Simulation summary

Formula, Symmetry, Method, Result
Al5GaAg, P4/mmm, DFT (r2SCAN), a 3.957 Å; unit cell dimension c 7.829 Å; D_calc 4.233 g cm⁻³; mean NN distance 2.729 Å
GaRhNbLi, F-43m, DFT (r2SCAN), a 6.102 Å; D_calc 7.966 g cm⁻³; mean NN distance 2.642 Å